DFT results

crystal & symmetry & theory & volume [Å3/atom] \\
\hline
Al₂Au₄Mg & P6₃/mmc, No. 194 & r2SCAN & 17 \\
Al₂SrZn₂ & P4/mmm, No. 123 & r2SCAN & 20 \\
RbNa3Pa4O12 & Im-3 & r2SCAN & 15 \\
PuFeH4 & Cmcm & r2SCAN & 9 \\